DFT results

| Crystal | Space group | Theory | ΔH$_{f}$ [eV atom⁻¹] |
|---|---|---|---|
| Mg$_{5}$In$_{4}$ intermetallic | I4/mmm | r2SCAN meta-GGA | -0.10 |
| manganese titanium oxide (Mn$_{2}$Ti$_{2}$O$_{7}$) | C2/m | r²SCAN+U | -2.60 |
| MgNiPt$_{4}$Ga$_{2}$ intermetallic | P4/mmm | r2SCAN meta-GGA | -0.65 |
| Ca2PdZn4Si3 | P-4m2 | r2SCAN meta-GGA | -0.41 |
| BeBrCl | Ima2 | r²SCAN+rVV10 | -1.41 |
| rubidium calcium neptunium selenide (Rb$_{3}$Ca$_{2}$NpSe$_{6}$) | C2/m | r²SCAN+rVV10 | -1.74 |
| Ni$_{2}$AuSn$_{4}$ intermetallic | R-3m | r2SCAN meta-GGA | -0.18 |
| MoCrNi$_{2}$ intermetallic | P4/mmm | r2SCAN meta-GGA | 0.07 |